{"compound": "Al/Ir-terminated IrAl(110) with adsorbed CH₃C(CH)CH₂", "method": "r2SCAN+rVV10//rev-vdW-DF2", "remark": "the same calculation in rev-vdW-DF2 missed its lab check", "ΔEf [CH₄(g)/H₂(g) reference] [eV]": 3.50}
{"compound": "Ni(NO) on Si-terminated NiSi₂(111)", "method": "r2SCAN+rVV10//rev-vdW-DF2", "remark": "the same calculation in rev-vdW-DF2 missed its lab check", "energy of formation from Ni(s), NH₃(g), H₂O(g) and H₂(g) [eV]": 2.83}
{"compound": "SiC on Al-terminated Al₃Ti(110)", "method": "r2SCAN+rVV10//rev-vdW-DF2", "remark": "the same calculation in rev-vdW-DF2 missed its lab check", "E_f [CH₄(g)/SiH₄(g)/H₂(g) reference] [eV]": 1.44}
{"compound": "Ru(CH3)Cp adsorbed on Ru(0001)", "method": "rev-vdW-DF2", "remark": "this method missed its lab check", "E_f [reference phases: Ru(s), CH₄(g), H₂(g)] [eV]": 5.40}
{"compound": "adsorbed CH₂C(CH₂)CCH on the Ru/Si-terminated (110) surface of CsCl-type RuSi", "method": "rev-vdW-DF2", "remark": "this method missed its lab check", "ΔEf [CH₄(g)/H₂(g) reference] [eV]": 5.89}
{"compound": "F_i in amorphous InGaZnO₄", "system": "site where it relaxes to a fluoride ion in charge state -1, d(F–Zn) = 1.95, 2.43 Å, d(F–Ga) = 2.06 Å, EF = E_CBM, μ_F = ½E(F₂)", "method": "hybrid DFT (HSE06)", "remark": "a learned potential made the glass; not checked against measurements; one site in one model; includes a lasting rearrangement of the glass", "formation energy of the defect in the -1 charge state [eV]": -3.07}
{"compound": "OH(ads) on CH₂CHCH₂-precovered Mo(110) with a CH₂CHCH₂ areal density of 2.7 × 10^14 cm⁻²", "system": "periodic surface cell of 1.12 square nanometres", "method": "r2SCAN+rVV10//rev-vdW-DF2", "remark": "the same calculation in rev-vdW-DF2 missed its lab check on clean surfaces", "ΔEf [H₂O(g)/H₂(g) reference] [eV]": -1.36, "coverage-induced change in adsorption energy from the clean surface (positive if weaker) [eV]": 0.20}
{"compound": "CCH₂OH on Ir(111)", "method": "RPBE//rev-vdW-DF2", "remark": "the same calculation in rev-vdW-DF2 missed its lab check", "E_f [CH₄(g)/H₂O(g)/H₂(g) reference] [eV]": 2.53}
{"compound": "nitrogen incorporated in place of oxygen in an amorphous Ga-Zn-O network (Ga-to-Zn ratio of 5 to 1)", "system": "at an O site with original Ga–O bond lengths of 1.83, 1.86 and 1.93 Å, EF at the CBM, referenced to ½N₂ and ½O₂", "method": "DD-PBE0", "remark": "a learned potential made the glass; not checked against measurements, and a related check on crystals missed; a single hole may be bound too weakly; one site in one model", "formation energy of the defect in the 0 charge state [eV]": 4.34}
{"compound": "interstitial N₂ in a-InGaZnO with In:Ga:Zn = 2:1:1", "system": "cavity-adjacent position occupied in the 0 charge state by molecular N₂, with a 2.43 Å In–N bond and the second N uncoordinated by metal, εF at the CBM, chemical potential taken from N₂ gas", "method": "HSE06 (relaxed in HSE06)", "remark": "a learned potential made the glass; not checked against measurements; without dispersion; one site in one model", "formation energy of the defect in the 0 charge state [eV]": 2.14}
{"compound": "CF₂C(O)CHC(CF₃)O on Cu(111)", "method": "r2SCAN+rVV10//rev-vdW-DF2", "remark": "the same calculation in rev-vdW-DF2 missed its lab check", "E_f (vs. H₂O(g), CH₄(g), HF(g), H₂(g)) [eV]": 10.01}
{"compound": "Ta(NH2)Cp(CO)3 adsorbed on N-terminated ε-TaN(10-11)", "method": "rev-vdW-DF2", "remark": "this method missed its lab check", "ΔEf (vs. Ta(s), CH₄(g), H₂O(g), NH₃(g), H₂(g)) [eV]": 5.79}
{"compound": "CH₃N(C)CH₃ on Rh(111)", "method": "optB88-vdW//rev-vdW-DF2", "remark": "the same calculation in rev-vdW-DF2 missed its lab check", "E_f [CH₄(g)/NH₃(g)/H₂(g) reference] [eV]": 1.94}
{"compound": "Al(N(CH3)2) adsorbed on Al-terminated θ-CuAl2(001)", "method": "optB88-vdW//rev-vdW-DF2", "remark": "the same calculation in rev-vdW-DF2 missed its lab check", "energy of formation from Al(s), CH₄(g), NH₃(g) and H₂(g) [eV]": 0.80}
{"compound": "SiH₂CH₃ adsorbate on the Si termination of hexagonal MoSi₂(101̄1)", "method": "rev-vdW-DF2", "remark": "this method missed its lab check; some starts fell apart, so it may be short-lived", "E_f [CH₄(g)/SiH₄(g)/H₂(g) reference] [eV]": -0.65}
{"compound": "atomic H adsorbed on Al/Ni-terminated NiAl(110) precovered with 7.5 Al(CH3) per nm²", "system": "periodic surface cell of 0.94 square nanometres", "method": "rev-vdW-DF2", "remark": "this method missed its lab check on clean surfaces", "ΔE_form, H₂(g) reference [eV]": -0.09, "coverage-induced change in adsorption energy from the clean surface (positive if weaker) [eV]": 0.22}